rev-vdW-DF2 predicts that a (100)-oriented orthorhombic Mg₂ZnSSe₂ surface (Cmc2₁, orthorhombic) (t_film = 12.3 Å) has an ionization potential of 6.22 eV.